Simulation summary

clean InP(001)-2×4 with mixed dimers, reaction CCl4(g) → CCl3* + Cl* (dissociative adsorption; CCl3 goes to the P atom and Cl to the In atom) at the two atoms of one dimer (bare In and bare P), 2.77 nm² cell by transition-state theory on r2SCAN+rVV10 (remark: this method missed its lab check on barriers) => log10 r (r in s⁻¹ per free site), from the gas phase at 1 Torr and 400 °C 2.8, log10 r (r in s⁻¹ per free site), from the gas phase at 1 Torr and 550 °C 2.8, log10 r (r in s⁻¹ per free site), from the gas phase at 1 Torr and 700 °C 2.9, log10 of the rate constant in s⁻¹ from the adsorbed state at 400 °C 10.4, log10 of the rate constant in s⁻¹ from the adsorbed state at 550 °C 10.9, log10 of the rate constant in s⁻¹ from the adsorbed state at 700 °C 11.2
H–Si(100)(2×1) with one Si–H bond per dimer atom, band of the symmetric Si-C stretch of CH3 bonded to Si (mixed with the bend of SiH bonded to three Si; one mode per cell) at the reacting site after the step Si-H* + SiMe3Cl → Si-SiMe3* + HCl, cell area 1.2 nm² by DFT (PBEsol) (remark: the product may have lower forms) => average length of the stretching bonds 1.877 angstrom